According to r2SCAN+rVV10, an inhibitor layer of benzotriazole (bound by benzotriazole → C6H5N3*) on bare Ru(0001) slab (A = 1.57 nm², θ = 0.6 molecules nm⁻²) has an average length of the C–Ru bonds anchoring the molecules to the surface of 2.37 angstrom, an average length of the N–Ru bonds anchoring the molecules to the surface of 2.08 angstrom, a mean fragment charge (Bader) for the largest adsorbed piece of a molecule of -1.51 e and a difference in cell dipole moment, inhibited minus uninhibited surface (positive if its positive end points outward) of 0.58 e Å.